Within DFT (r2SCAN), Rb3TaO4 in Pmmn, #59 is found to have an E_form of -2.4 eV per atom.
Within DFT (r2SCAN), RbBS6 in P-4 is found to have a net magnetization of 0.0 μB/atom.
Within r²SCAN, of the electrons alone, at long wavelengths, RbAuS2 in P4/mbm is found to have an optical anisotropy Δn of 1.032 and a refractive index n of 2.419.
Within DFT-PBEsol, La5Pt2 in C2/c, #15 is found to have an E_form of -0.7 eV per atom.